optB86b-vdW run on LaTa₂SiGeC (P4mm) (remark: doubtful: it includes the strain energy of another functional's geometry) finished: ΔE_mix vs. P4/mmm LaTa₂Si₂C and P4/mmm LaTa₂Ge₂C = -2.796 meV atom⁻¹